DFT results

Calculations on cubic La-Y-Ag-Zn compound LaYAgZn (F-43m) with LDA (remark: doubtful: it includes the strain energy of another functional's geometry) yield an energy of formation of -0.24 eV per atom.